Calculated properties

compound  system  functional  remark  result
Cl_O defect in amorphous InGaZnO4 with a low mass density of 5.53 g cm⁻³  O site originally coordinated by Ga (1.87 Å) and three In (2.11, 2.24 and 2.42 Å)  HISS  a learned potential made the glass; not checked against measurements; one site in one model; includes a lasting rearrangement of the glass  O-vacancy filling reaction energy vs. ½Cl2 (q_empty = 0, q_filled = +1, E_F at CBM, favorable below zero) -0.84 eV; O-vacancy filling reaction energy vs. ½Cl2 (q_empty = +2, q_filled = +1, E_F at CBM, favorable below zero) -1.82 eV
O-site F dopant in amorphous InGaZnO (In/Ga/Zn = 2/3/1)  O site originally coordinated by Ga (1.87 Å) and two In (2.12 and 2.14 Å)  HSE06  a learned potential made the glass; not checked against measurements; one site in one model  O-vacancy filling reaction energy vs. ½F2 (q_empty = 0, q_filled = +1, E_F at CBM, favorable below zero) -4.14 eV; O-vacancy filling reaction energy vs. ½F2 (q_empty = +2, q_filled = +1, E_F at CBM, favorable below zero) -4.38 eV